When trigonal LaYO2(CN2) (P3m1) is calculated with r2SCAN shifted to the HSE06 gap, the zero-frequency electronic refractive index is 1.96, the ion-clamped dielectric constant is 3.85, the n at 589 nm is 2.00, the static electronic birefringence is 0.314, the Δn at 589 nm is 0.345 and the νd is 34.
When L11 NiCu (R-3m) is calculated with r2SCAN, the imaginary part of the interband dielectric function at 3 eV is 10 and the imaginary part of the interband dielectric function at 5 eV is 4.8.
When orthorhombic YVSb3 (Pbcm) is calculated with r2SCAN, the free-carrier plasma frequency is 3.35 eV, the rms band velocity at the Fermi level is 5.58 ×10⁵ m/s, the electrical resistivity times electron MFP is 31.0 ×10⁻¹⁶ Ω m², the minimum unscreened plasma frequency is 1.04 eV, the maximum Drude plasma frequency is 4.26 eV and the resistivity–mean free path product along the best axis is 20.1 ×10⁻¹⁶ Ω m².
We ran r2SCAN on cubic MnCr2Se4 (Fd-3m) and found that its bulk modulus K is 75 GPa.